DFT results

We ran HSE06-D3(BJ)//r2SCAN+rVV10 on the reaction Hf-O-H* + TiCl4 → Hf-O-TiCl3* + HCl (next cycle's ligand exchange; following O-H* + HfCl4 → O-HfCl3* + HCl and then O-HfCl3* + H2O → O-HfCl2(OH)* + HCl and then O-HfCl2(OH)* + H2O → O-HfCl(OH)2* + HCl and then O-HfCl(OH)2* + H2O → O-Hf(OH)3* + HCl; the grafted Hf is bonded to one O and one OH of the surface) on hydroxylated α-cristobalite SiO$_{2}$(101) with 4.9 single silanols per nm² (1.63 nm² cell) (remark: not checked against measurements) and found that its energy change from the separated reactants to the separated products, at the energetically preferred site found is -0.54 eV. We ran scalar-relativistic ωB97M-V on a free pair of neutral helium and hafnium atoms (lowest electronic state found, relative to the separate atoms) (remark: not checked against measurements; lacks spin-orbit coupling, which matters here) and found that its energy relative to the separated atoms at R = 3.25 Å is 0.050 eV. We ran r2SCAN on r2SCAN+rVV10 geometries on a B atom (bonded to 3 Cl, and to N of the surface) of intact adsorbed BCl3 on bare TiN(100) (coverage 0.86 per nm²) and found that its ground-state q$_{Bader}$(B) is 2.04 e, its q$_{Bader}$(B) with the core hole (hole charge included) is 0.69 e and its Bader electron gain ΔN of the adsorbate in response to core ionization (overestimates the transferred charge) is 1.21. When an isolated pair of neutral K and Ta atoms (lowest electronic state found, positive if the Ta end is positive) is calculated with scalar-relativistic r2SCAN, the μ at 0.3 Å separation is -1.27 D, the μ at 0.35 Å separation is -1.57 D, the μ at 0.4 Å separation is -2.11 D, the μ at 0.45 Å separation is -2.14 D, the μ at 0.5 Å separation is -2.28 D and the μ at 0.6 Å separation is -2.18 D. When the Σ19 (331)[1-10] symmetric tilt grain boundary in fluorite NiSi2 is calculated with PBEsol (remark: not checked against measurements), the interfacial work of separation is 2.07 J/m². When the Br⁻ + TiClBr dissociation channel of isolated TiClBr$_{2}$⁻ is calculated with ωB97M-V//ωB97X-D3(BJ) (remark: not checked against measurements), the E$_{diss}$ at 0 K is 2.73 eV. When a hole-induced peroxide defect in amorphous InGaZnO$_{4}$ (self-trapped holes, net charge +2) (charge +2, as a peroxide ion, with O bonded to Ga at 2.02 Å, In at 2.15 Å, In at 2.36 Å, and O bonded to In at 2.22 Å, In at 2.25 Å) is calculated with r2SCAN (remark: a learned potential made the glass), the interatomic distance in the O–O bond is 1.504 Å, the wavenumber of the highest harmonic normal mode of the defect in a frozen host is 839 cm⁻¹ and the average Bader charge of those O atoms is -0.71 e. When a SrTiO$_{3}$/LaAlO$_{3}$ superlattice (perovskite structure, (110) orientation) (1 and 1 cation planes in turn, stress-free, space group Pmma) is calculated with HSE06 on r2SCAN+rVV10 geometries (remark: not checked against measurements), the calculated band gap is 4.18 eV.